{"formula": "Fe5Si", "sg": "P-3m1", "case": "neutral Fe vacancy, site 2d at 1/3 2/3 0.68, Fe-rich", "xc": "r2SCAN", "formation energy of the unrelaxed defect [eV]": 1.57, "change in net magnetic moment [μ_B]": -1.9}
{"formula": "Y5TiN6", "sg": "C2/m", "case": "neutral Ti vacancy, Ti-rich", "xc": "r2SCAN", "formation energy of the unrelaxed defect [eV]": 9.19, "change in net magnetic moment [μ_B]": 0.0}
{"formula": "γ′-Ni3Al", "sg": "Pm-3m", "case": "neutral Ni vacancy, Ni-rich", "xc": "r2SCAN", "formation energy of the unrelaxed defect [eV]": 1.92, "change in net magnetic moment [μ_B]": -0.6}
{"formula": "Pr2Ru2O7 pyrochlore", "case": "neutral point defect V_Pr, Pr-rich", "xc": "r2SCAN", "formation energy of the unrelaxed defect [eV]": 10.34, "change in the non-4f part of the net moment [μ_B]": 1}
{"formula": "cubic ZrC", "case": "neutral point defect V_Zr, Zr-rich", "xc": "r2SCAN", "formation energy of the unrelaxed defect [eV]": 10.42, "change in net magnetic moment [μ_B]": 0.0}
{"formula": "Pd5B2", "sg": "C2/c, monoclinic", "case": "neutral point defect V_Pd, site 8f at 0.21 0.07 0.31, Pd-rich", "xc": "r2SCAN", "formation energy of the unrelaxed defect [eV]": 1.91, "change in net magnetic moment [μ_B]": 0.0}
{"formula": "BaNd2Mn2O7", "sg": "I4/mmm, tetragonal", "case": "neutral point defect V_Mn, Mn-rich", "xc": "r2SCAN+U", "formation energy of the unrelaxed defect [eV]": 5.90, "change in the non-4f part of the net moment [μ_B]": -7}
{"formula": "BaCu(CO3)F2", "sg": "Pbcm, orthorhombic", "case": "neutral point defect V_C, C-rich", "xc": "r2SCAN", "formation energy of the unrelaxed defect [eV]": 9.86, "change in net magnetic moment [μ_B]": 0.0}
{"formula": "Gd3Y5O12", "sg": "P1", "case": "neutral O vacancy, site 1a at 0.01 0.75 0.96, O-rich", "xc": "r2SCAN", "formation energy of the unrelaxed defect [eV]": 7.01, "change in net magnetic moment [μ_B]": 0.0}
{"formula": "shandite-type Ni3Sn2S2", "sg": "R-3m", "case": "neutral S vacancy, S-rich", "xc": "r2SCAN", "formation energy of the unrelaxed defect [eV]": 2.66, "change in net magnetic moment [μ_B]": 0.0}
{"formula": "Ni", "case": "neutral point defect V_Ni, Ni-rich", "xc": "r2SCAN", "formation energy of the unrelaxed defect [eV]": 1.58, "change in net magnetic moment [μ_B]": -0.6}
{"formula": "Tl10Hg3Cl16", "sg": "I4/m, tetragonal", "case": "neutral point defect V_Cl, site 4e at 0 0 0.1, Cl-rich", "xc": "r2SCAN+rVV10", "formation energy of the unrelaxed defect [eV]": 2.80, "change in net magnetic moment [μ_B]": 1}
{"formula": "MnPdGe", "sg": "P-62m, hexagonal", "case": "neutral point defect V_Mn, Mn-rich", "xc": "r2SCAN", "formation energy of the unrelaxed defect [eV]": 1.28, "change in net magnetic moment [μ_B]": -2.7}
{"formula": "V3Co", "sg": "Pm-3n", "case": "neutral Co vacancy, Co-rich", "xc": "r2SCAN", "formation energy of the unrelaxed defect [eV]": 3.87, "change in net magnetic moment [μ_B]": 0.0}
{"formula": "Nb2Pt3", "sg": "Immm, orthorhombic", "case": "neutral point defect V_Nb, Nb-rich", "xc": "r2SCAN", "formation energy of the unrelaxed defect [eV]": 3.06, "change in net magnetic moment [μ_B]": 0.0}
{"formula": "Dy6Mn23", "sg": "Fm-3m, cubic", "case": "neutral point defect V_Dy, Dy-rich", "xc": "r2SCAN", "formation energy of the unrelaxed defect [eV]": 3.19, "change in the non-4f part of the net moment [μ_B]": -2.7}
{"formula": "Mo15Se19", "sg": "P63/m", "case": "neutral Se vacancy, site 4e at 0 0 0.16, Se-rich", "xc": "r2SCAN", "formation energy of the unrelaxed defect [eV]": 2.71, "change in net magnetic moment [μ_B]": 0.0}
{"formula": "BaBi2Ta2O9", "sg": "I4/mmm, tetragonal", "case": "neutral point defect V_O, site 4d at 0 0.5 0.25, O-rich", "xc": "r2SCAN", "remark": "Another defect let the crystal relax to a form that is 12 meV per atom lower, so the crystal is unstable at 0 K, and these numbers are for the undistorted form", "formation energy of the unrelaxed defect [eV]": 4.39, "change in net magnetic moment [μ_B]": 0.0}
{"formula": "dehydrated dioptase (CuSiO3)", "case": "neutral point defect V_O, site 18f at 0.02 0.72 0.43, O-rich", "xc": "r2SCAN", "formation energy of the unrelaxed defect [eV]": 5.07, "change in net magnetic moment [μ_B]": 0.0}
{"formula": "NASICON-type NaHf2(AsO4)3", "case": "neutral point defect V_O, site 36f at 0.01 0.19 0.19, O-rich", "xc": "r2SCAN", "formation energy of the unrelaxed defect [eV]": 4.04, "change in net magnetic moment [μ_B]": 0.0}
{"formula": "BaP2O6", "sg": "P2_1/c, monoclinic", "case": "neutral point defect V_O, site 4e at 0.29 0.03 0.82, O-rich", "xc": "r2SCAN", "formation energy of the unrelaxed defect [eV]": 4.60, "change in net magnetic moment [μ_B]": 0.0}
{"formula": "Co3GaAl2", "sg": "P4/mmm, tetragonal", "case": "neutral point defect V_Ga, Ga-rich", "xc": "r2SCAN", "formation energy of the unrelaxed defect [eV]": 2.47, "change in net magnetic moment [μ_B]": 0.0}
{"formula": "BiSb7Te12", "sg": "C2/m", "case": "neutral Te vacancy, site 8j at 0.03 0.38 0.35, Te-rich", "xc": "r2SCAN+rVV10", "formation energy of the unrelaxed defect [eV]": 1.77, "change in net magnetic moment [μ_B]": 0.0}
{"formula": "Sr4PdTl3", "sg": "P4/mmm", "case": "neutral Pd vacancy, Pd-rich", "xc": "r2SCAN", "formation energy of the unrelaxed defect [eV]": 1.00, "change in net magnetic moment [μ_B]": 0.0}
{"formula": "BaSi7N10", "sg": "Pc, monoclinic", "case": "neutral point defect V_N, site 2a at 0.22 0.16 0.34, N-rich", "xc": "r2SCAN", "formation energy of the unrelaxed defect [eV]": 5.06, "change in net magnetic moment [μ_B]": 1}
{"formula": "SrAlO(BO3)", "sg": "Pccn, orthorhombic", "case": "neutral point defect V_Al, Al-rich", "xc": "r2SCAN", "formation energy of the unrelaxed defect [eV]": 13.37, "change in net magnetic moment [μ_B]": 1}
{"formula": "rock-salt TmAs", "case": "neutral point defect V_As, As-rich", "xc": "r2SCAN", "formation energy of the unrelaxed defect [eV]": 3.88}
{"formula": "LaZnSn", "sg": "P6_3/mmc, hexagonal", "case": "neutral point defect V_La, site 2b at 0 0 0.25, La-rich", "xc": "r2SCAN", "formation energy of the unrelaxed defect [eV]": 4.32}
{"formula": "ordered Ga0.5Al0.5N", "sg": "Pmc2_1, orthorhombic", "case": "neutral point defect V_Ga, Ga-rich", "xc": "r2SCAN", "formation energy of the unrelaxed defect [eV]": 8.06, "change in net magnetic moment [μ_B]": 3}
{"formula": "CsMn(SCN)3", "sg": "P2_1/c, monoclinic", "case": "neutral point defect V_S, site 4e at 0.48 0.62 0.84, S-rich", "xc": "r2SCAN", "formation energy of the unrelaxed defect [eV]": 1.63, "change in net magnetic moment [μ_B]": 0.0}
{"formula": "Zr2Al4C5", "sg": "R-3m, rhombohedral", "case": "neutral point defect V_Zr, Zr-rich", "xc": "r2SCAN", "formation energy of the unrelaxed defect [eV]": 9.67, "change in net magnetic moment [μ_B]": 0.0}
{"formula": "TiVN2", "sg": "P4/mmm, tetragonal", "case": "neutral point defect v_V, V-rich", "xc": "r2SCAN", "formation energy of the unrelaxed defect [eV]": 2.77, "change in net magnetic moment [μ_B]": 1.5}